Simulation summary

transition state of the gas-phase silylation ScCp2Cl + SiH4 → Sc(SiH3)Cp2 + HCl, singlet reaction channel / ωB97X-D3(BJ) / H-Cl distance (forming bond): 1.33 Å / H-Cl Mayer bond order (forming bond): 0.80
the reactant complex of the gas-phase silylation RhCl(CO)2 + SiHCl3 → Rh(SiCl3)(CO)2 + HCl, singlet / ωB97X-D3(BJ) / H-Cl distance (bond that the reaction forms): 2.86 Å / H-Cl Mayer bond order (bond that the reaction forms): 0.00
reactant-side complex (gas-phase protolysis, Al(CH3)2Cl + CH3OH → Al(CH3O)(CH3)2 + HCl), spin singlet / ωB97X-D3(BJ) / H-Cl distance (bond that the reaction forms): 3.19 Å / H-Cl Mayer bond order (bond that the reaction forms): 0.00
encounter complex of WCl5 and (CH3)2NNH2 in the gas-phase protolysis yielding W(CH3N(CH3)NH)Cl4 and HCl, spin doublet / ωB97X-D3(BJ) / H-Cl distance (bond that the reaction forms): 2.70 Å / H-Cl Mayer bond order (bond that the reaction forms): 0.00
the transition state of the gas-phase protolysis MoOCl4 + HN(CH3)2 → MoO(N(CH3)2)Cl3 + HCl, singlet path / ωB97X-D3(BJ) / H-Cl distance (forming bond): 1.46 Å / H-Cl Mayer bond order (forming bond): 0.66
reactant-side complex (gas-phase protolysis, ZnCl2 + CH3OH → Zn(CH3O)Cl + HCl), spin singlet / ωB97X-D3(BJ) / H-Cl distance (bond that the reaction forms): 3.12 Å / H-Cl Mayer bond order (bond that the reaction forms): 0.00
reactant-side complex (gas-phase protolysis, SnCl2 + CH3OH → Sn(CH3O)Cl + HCl), spin singlet / ωB97X-D3(BJ) / H-Cl distance (bond that the reaction forms): 2.51 Å / H-Cl Mayer bond order (bond that the reaction forms): 0.05
first-order saddle point along the gas-phase silylation pathway from SnCl4 + SiHCl3 to Sn(SiCl3)Cl3 + HCl, singlet reaction channel / ωB97X-D3(BJ) / H-Cl distance (forming bond): 1.53 Å / H-Cl Mayer bond order (forming bond): 0.47
saddle point on the gas-phase reaction path from SiCl3(CH2CH2CH3) + B(OH)(OSiH3)2 to SiCl2(CH2CH2CH3)(OB(OSiH3)2) + HCl, singlet path; second reactant: a molecular model of boron's hydroxyl; surface modeled: silica / ωB97X-D3(BJ) / H-Cl distance (forming bond): 1.78 Å / H-Cl Mayer bond order (forming bond): 0.32
saddle point for the gas-phase MoCl4 + HI → MoCl3I + HCl protonolysis reaction, along the triplet reaction path / ωB97X-D3(BJ) / H-Cl distance (forming bond): 1.32 Å / H-Cl Mayer bond order (forming bond): 0.84
gas-phase reaction HfCl4 + Si(NH2)(OSiH3)3 → Hf(NHSi(OSiH3)3)Cl3 + HCl, second reactant: a molecular model of an amino group on oxide; surface modeled: silicon oxynitride / ωB97X-D3(BJ) / H-Cl distance (new bond in the second product): 1.28 Å / H-Cl Mayer bond order (new bond in the second product): 0.99
first-order saddle point along the gas-phase silylation pathway from TaCl5 + SiH4 to Ta(SiH3)Cl4 + HCl, singlet reaction channel / ωB97X-D3(BJ) / H-Cl distance (forming bond): 1.36 Å / H-Cl Mayer bond order (forming bond): 0.72
transition state for HCl + SiH(NH2)3 → H2 + SiCl(NH2)3 in the gas phase, singlet path; second reactant: a molecular model of a hydride on nitride; surface modeled: silicon nitride / ωB97X-D3(BJ) / H-Cl distance (breaking bond): 1.77 Å / H-Cl Mayer bond order (breaking bond): 0.26 / Si-H distance (breaking bond): 1.72 Å / Si-H Mayer bond order (breaking bond): 0.37 / H-H distance (forming bond): 0.88 Å / H-H Mayer bond order (forming bond): 0.53
transition state of the gas-phase reaction HfCpCl3 + C6H5OH → Hf(OC6H5)CpCl2 + HCl, singlet path; second reactant: a molecular model of a phenolic hydroxyl; surface modeled: an oxidised carbon mask, or a resist / ωB97X-D3(BJ) / H-Cl distance (forming bond): 1.38 Å / H-Cl Mayer bond order (forming bond): 0.76
reactant complex of the gas-phase reaction HfCpCl3 + C6H5OH → Hf(OC6H5)CpCl2 + HCl, singlet; second reactant: a molecular model of a phenolic hydroxyl; surface modeled: an oxidised carbon mask, or a resist / ωB97X-D3(BJ) / H-Cl distance (bond that the reaction forms): 2.24 Å / H-Cl Mayer bond order (bond that the reaction forms): 0.07
transition state of the gas-phase protolysis Ni(tmeda)Cl2 + HI → Ni(tmeda)ClI + HCl, triplet path; tmeda: tetramethylethylenediamine / ωB97X-D3(BJ) / H-Cl distance (forming bond): 1.59 Å / H-Cl Mayer bond order (forming bond): 0.39